1. Si–C bond scission in Si(OH)3-CH3, a molecular model of low-k organosilicate glass, via acidic hydrolysis with H3O⁺ in water, 4 further explicit waters, etchant at 1 mol/L, dissociative path: ωB97M-V/C-PCM//B3LYP-D4 (remark: this method missed its lab check; in ωB97M-V/SMD it lies below a neighboring minimum, so is no barrier from that side; probably too high, as the hydronium must stay beside the bond) relative Gibbs energy of TS2 (hydrogen transfer, 25 °C, separated reactants as zero) 119.8 kJ/mol
2. Ge–Si bond oxidation by aqueous H2O2/HCl in the GeH(OH)2-SiH3 cluster model of SiGe, 3 further explicit waters, etchant at 1 mol/L, its parts already together, multistep oxidation: ωB97M-V/C-PCM//B3LYP-D4 (remark: this method missed its lab check; no saddle was found, so a constrained structure stands in for it) free energy of the second transition state (Ge–Si bond breaking) relative to the isolated reactants at 25 °C 45.6 kJ/mol
3. hydrolytic cleavage of the indium–phosphorus bond of the InP model compound In(OH)2(H2O)-PH2 by H2O in an aqueous medium, 2 further explicit waters, in pure water, hydrolysis: ωB97M-V/SMD//B3LYP-D4 (remark: this method missed its lab check; includes the metal's uptake of water; the metal may hold too few waters) free energy of the second transition state (In–P bond breaking) relative to the isolated reactants at 25 °C 35.2 kJ/mol, Gibbs energy ΔG of the post-reactive complex relative to the reactants at infinite separation (25 °C) 28.2 kJ/mol
4. combined attack of HF(aq) and H3O⁺(aq) that cleaves the Si–N bond in silicon nitride modeled as the cluster Si(NH2)3-NHSiF3, 3 further explicit waters, etchant at 1 mol/L, its parts already together, associative path: r2SCAN-D4/SMD//B3LYP-D4 (remark: this method missed its lab check; in ωB97M-V/SMD it lies below a neighboring minimum, so is no barrier from that side) TS2 free energy vs. free reactants (2 H transfers, 25 °C) -76.1 kJ/mol
5. the aqueous cleavage of the Si-N bond of SiF3-N(SiH3)2 (a cluster model of silicon nitride) by water (helped by acetic acid), 3 further explicit waters, etchant at 1 mol/L, associative path: ωB97M-V/SMD//B3LYP-D4 (remark: this method missed its lab check; in ωB97M-V/SMD it lies below a neighboring minimum, so is no barrier from that side) relative Gibbs energy of TS2 (hydrogen transfer, 25 °C, separated reactants as zero) 4.6 kJ/mol
6. the aqueous cleavage of the Si-N bond of Si(NH2)2(OH)-NHSiH3 (a cluster model of silicon nitride) by water, 1 further explicit water, in pure water, associative path: r2SCAN-D4/SMD//B3LYP-D4 (remark: this method missed its lab check; in ωB97M-V/SMD it lies below a neighboring minimum, so is no barrier from that side) relative Gibbs energy of TS2 (hydrogen transfer, 25 °C, separated reactants as zero) 26.5 kJ/mol, Gibbs free energy change at 25 °C from the isolated reactants to the third transition state (transfer of hydrogen) 26.4 kJ/mol
7. Si etch reaction in which HF(aq) and H3O⁺(aq) cleave the Si-Si bond of the model cluster SiH(SiH3)(OH)-SiH3, 3 further explicit waters, etchant at 1 mol/L, its parts already together, associative path: DLPNO-CCSD(T)/CBS//B3LYP-D4 plus ωB97M-V/SMD solvation (remark: this method missed its lab check; in ωB97M-V/SMD it lies below a neighboring minimum, so is no barrier from that side) relative Gibbs energy of TS2 (hydrogen transfer, 25 °C, separated reactants as zero) 66.6 kJ/mol
8. the aqueous cleavage of the Ti-N bond of TiF3-NHTi(OH)3 (a cluster model of the oxidised surface of a nitride of Ti) by F⁻, 3 further explicit waters, etchant at 1 mol/L, a path on which the metal first binds the new group: ωB97M-V/C-PCM//B3LYP-D4 (remark: this method missed its lab check; no saddle was found, so a constrained structure stands in for it; includes the metal's uptake of water; the metal may hold too few waters; forms with a further bridge, which can be much lower, were left out) free energy of the second transition state (Ti–N bond breaking) relative to the isolated reactants at 25 °C -87.4 kJ/mol
9. Si–O bond cleavage in Si(OH)2F-OSiH3 (a cluster model of SiO2) by HF2⁻ in aqueous solution, 6 further explicit waters, etchant at 1 mol/L, associative path: ωB97M-V/SMD//B3LYP-D4 (remark: this method missed its lab check; in ωB97M-V/SMD it lies below a neighboring minimum, so is no barrier from that side) relative Gibbs energy of TS2 (hydrogen transfer, 25 °C, separated reactants as zero) 26.5 kJ/mol
10. Zr–O bond cleavage in Zr(OH)2F-OZr(OH)3 (a cluster model of ZrO2) by HF2⁻ in aqueous solution, 3 further explicit waters, etchant at 1 mol/L, a path on which the metal first binds the new group: ωB97M-V/C-PCM//B3LYP-D4 (remark: this method missed its lab check; includes the metal's uptake of water; the metal may hold too few waters; forms with a further bridge, which can be much lower, were left out) ΔG_TS2 relative to the free reactants (Zr-F bond forming, T = 25 °C) -153.7 kJ/mol
11. Si-Br cleavage in Si(SiH3)3-Br by F⁻ (halogen-etched Si cluster model, aqueous), 1 further explicit water, etchant at 1 mol/L, associative path: ωB97M-V/SMD//B3LYP-D4 (remark: this method missed its lab check; no saddle was found, so a constrained structure stands in for it; with so few waters the separated reactants lie too high, so the etchant seems too reactive) free energy of the second transition state (Si–Br bond breaking) relative to the isolated reactants at 25 °C -78.8 kJ/mol
12. cleavage of the Si–O bond of Si(OH)F2-OH by F⁻ in water, 3 further explicit waters, etchant at 1 mol/L, associative path: DLPNO-CCSD(T)/CBS//B3LYP-D4 plus ωB97M-V/SMD solvation (remark: this method missed its lab check; in ωB97M-V/SMD it lies below a neighboring minimum, so is no barrier from that side) TS2 free energy vs. free reactants (2 H transfers, 25 °C) 70.5 kJ/mol, TS3 free energy vs. free reactants (H transfer with Si-O bond rupture, 25 °C) 70.5 kJ/mol
13. aqueous cleavage of the Si-Ge bond of Si(OH)2-Ge on an edge of a ten-atom cage cut from silicon and capped with H, as on a (100) face, with Si elsewhere (a cluster model of SiGe) by HF, 3 further explicit waters, etchant at 1 mol/L, associative path: ωB97M-V/C-PCM//B3LYP-D4 (remark: this method missed its lab check; in ωB97M-V/SMD it lies below a neighboring minimum, so is no barrier from that side) free energy of the second transition state (Si–Ge bond breaking) relative to the isolated reactants at 25 °C 50.1 kJ/mol
14. aqueous Ge-O scission with HCl as the etching species (GeH(SiH3)2-OH cluster for SiGe), 3 further explicit waters, etchant at 1 mol/L, its parts already together, associative path: PBE0-D3(BJ)/SMD//B3LYP-D4 (remark: this method missed its lab check; no saddle was found, so a constrained structure stands in for it) free energy of the second transition state (Ge–O bond breaking) relative to the isolated reactants at 25 °C -4.4 kJ/mol
15. the aqueous cleavage of the Si-O bond of Si(OH)3-OGe(OH)3 (a cluster model of SiGe's oxide) by HF2⁻ with NH4⁺, 3 further explicit waters, etchant at 1 mol/L, its parts already together, associative path: ωB97M-V/C-PCM//B3LYP-D4 (remark: this method missed its lab check; in ωB97M-V/SMD it lies below a neighboring minimum, so is no barrier from that side) relative Gibbs energy of TS2 (hydrogen transfer, 25 °C, separated reactants as zero) 27.1 kJ/mol, relative Gibbs energy of TS3 (Si-O scission, 25 °C, separated reactants = 0) 29.0 kJ/mol
16. aqueous H3PO4 scission of the Si-O bond of SiF2-O within the cyclic cluster SiF2O(SiH2O)3, a SiO2 model, 3 further explicit waters, etchant at 1 mol/L, associative path: ωB97M-V/SMD//B3LYP-D4 (remark: this method missed its lab check; a structure keeps a stray imaginary mode) relative Gibbs energy of TS2 (hydrogen transfer, 25 °C, separated reactants as zero) 56.7 kJ/mol
17. the aqueous cleavage of the B-O bond of B(OH)2-OSi(OH)3 (a cluster model of borosilicate glass) by water, 4 further explicit waters, in pure water, associative path: ωB97M-V/SMD//B3LYP-D4 (remark: this method missed its lab check; in ωB97M-V/SMD it lies below a neighboring minimum, so is no barrier from that side) relative Gibbs energy of TS2 (hydrogen transfer, 25 °C, separated reactants as zero) 40.7 kJ/mol
18. aqueous-phase OH⁻ attack cleaving the B–O linkage of a B(OH)2-OSi(OH)3 cluster representing borosilicate glass, 2 further explicit waters, etchant at 1 mol/L, associative path: ωB97M-V/C-PCM//B3LYP-D4 (remark: this method missed its lab check; in ωB97M-V/SMD it lies below a neighboring minimum, so is no barrier from that side) TS2 free energy vs. free reactants (2 H transfers, 25 °C) 2.8 kJ/mol
19. scission of the Si-O bond of Si(CH2Cl)(CH3)2-OSiH3 by water in aqueous medium, with Si(CH2Cl)(CH3)2-OSiH3 a cluster model of a silylated oxide or low-k film, 3 further explicit waters, in pure water, associative path: PBE0-D3(BJ)/SMD//B3LYP-D4 (remark: this method missed its lab check; in ωB97M-V/SMD it lies below a neighboring minimum, so is no barrier from that side) relative Gibbs energy of TS2 (hydrogen transfer, 25 °C, separated reactants as zero) 119.6 kJ/mol
20. aqueous cleavage of the Si-O bond of Si(OH)3-OB(OH)3⁻ (a cluster model of borosilicate glass) by water (helped by NH3), 3 further explicit waters, etchant at 1 mol/L, associative path: LC-ωPBE-D3(BJ)/SMD//B3LYP-D4 (remark: this method missed its lab check; in ωB97M-V/SMD it lies below a neighboring minimum, so is no barrier from that side) relative Gibbs energy of TS2 (hydrogen transfer, 25 °C, separated reactants as zero) 52.9 kJ/mol
21. Y–O bond cleavage in YCl2(H2O)-OY(OH)2(H2O) (a cluster model of Y2O3) by HF2⁻ in aqueous solution, 3 further explicit waters, etchant at 1 mol/L, a path on which the metal first binds the new group: ωB97M-V/SMD//B3LYP-D4 (remark: this method missed its lab check; includes the metal's uptake of water; the metal may hold too few waters; forms with a further bridge, which can be much lower, were left out) ΔG_TS2 relative to the free reactants (Y-F bond forming, T = 25 °C) -128.1 kJ/mol